Simulation summary

A neutral P vacancy in Y2PF3 [Cmmm] (24-atom cell) was studied in DFT (LDA) (remark: doubtful: the moment doesn't fit the electron count, so bands are partly filled on this k-mesh), where its net spin moment of the cell equals 0.555 μB and its largest spin moment on one atom equals 0.037 μB.

The Al$_{\mathrm{Si}}$ defect (site 4 of 4) in TiSiC$_{2}$ [P3m1] (1 in 12) was studied in DFT (PBE) (remark: doubtful), where its net spin moment of the cell equals 0.058 μB and its largest spin moment on one atom equals 0.005 μB.

The V$_{\mathrm{P}}$ (q = 0) defect in B$_{3}$PSb$_{2}$ [P3m1] (under +1% of biaxial strain in the (0001) plane ({111} on the underlying cubic axes), 54-atom cell) was studied in DFT (PBEsol) (remark: doubtful: the moment doesn't fit the electron count, so bands are partly filled on this k-mesh), where its net spin moment of the cell equals 0.778 μB and its largest spin moment on one atom equals 0.098 μB.

The V$_{\mathrm{F}}$ (q = 0) defect in cubic strontium fluoride [Fm$\bar{3}$m] (24-atom cell) was studied in r2SCAN+D3(BJ), where its net spin moment of the cell equals 1 μB and its largest spin moment on one atom equals 0.029 μB.